* N6Nb3Ta5 (C2/m, monoclinic): HSE06 atomic volume 11.7 Å^3/atom